Calculated properties

Within LAK on r2SCAN geometries, a Ga atom (bonded to 5 O at 1.84 to 2.08 Å) in amorphous InGaZnO4 (a-InGaZnO4) (quenched, defect-free, sample ID 6) (remark: such values missed their lab check; a learned potential made the glass) is found to have a C_Q(⁷¹Ga) of 14.2 MHz.